crystal; symmetry; system; theory; (S²σ)_max for hole doping (CRTA, τ = 10 fs, T = 600 K) [μW/(cm K²)]; doping-optimized p-type power factor along the most favorable axis at 600 K for a 10 fs scattering time [μW/(cm K²)]; thermoelectric power factor (PF) anisotropy ratio, best/worst axis, with hole doping optimised for the best axis (T = 600 K)
OsTe2; Pa-3; temperature: 600, bands: hse06, doping: 21; Boltzmann transport at a constant relaxation time (r2SCAN's bands fitted to HSE06's, with spin-orbit coupling); 32.1; 32.1; 1.0